Computed values

## orthorhombic SnAg₂S₂Te in Cmc2₁, #36
TPSSh results
calculated smallest direct gap: 1.000 eV